When Al₂GeS in I-42d is calculated with HISS, the conduction-band effective mass is 0.31 m0. We ran N12 on Cs₃FrI₄ in Cmmm and found that its conduction-band effective mass is 0.35 m0.